1. the gas-phase reaction La(Me-amd)3 → La(Me-amd)2 + Me-amd, Me-amd: N,N'-dimethylacetamidinato: a collision-limit estimate on ωB97M(2)//PBE0-D3(BJ) (remark: not checked against measurements) log10 of an upper bound on the high-pressure rate constant in s⁻¹ (200 °C) -30.1, log10 of an upper bound on the high-pressure rate constant in s⁻¹ (300 °C) -21.4, log10 of an upper bound on the high-pressure rate constant in s⁻¹ (400 °C) -15.3
2. gas-phase reaction Ru(CO)4(PF3) → Ru(CO)3(PF3) + CO: a collision-limit estimate on ωB97M(2)//PBE0-D3(BJ) (remark: not checked against measurements) log10 of an upper bound on the high-pressure rate constant in s⁻¹ (200 °C) 1.6
3. the gas-phase reaction InH3(py) → InH3 + pyridine, py: pyridine: a collision-limit estimate on ωB97M(2)//PBE0-D3(BJ) (remark: not checked against measurements) log10 of an upper bound on the high-pressure rate constant in s⁻¹ (200 °C) 7.4, log10 of an upper bound on the high-pressure rate constant in s⁻¹ (300 °C) 9.1, log10 of an upper bound on the high-pressure rate constant in s⁻¹ (400 °C) 10.2
4. gas-phase reaction SnMe3(O2CH) → SnMe3 + O2CH: a collision-limit estimate on CCSD(T)//PBE0-D3(BJ) (remark: not checked against measurements; a large T1 diagnostic; the program warned about an electronic state) log10 of an upper bound on the high-pressure rate constant in s⁻¹ (200 °C) -27.7, log10 of an upper bound on the high-pressure rate constant in s⁻¹ (300 °C) -19.5, log10 of an upper bound on the high-pressure rate constant in s⁻¹ (400 °C) -13.8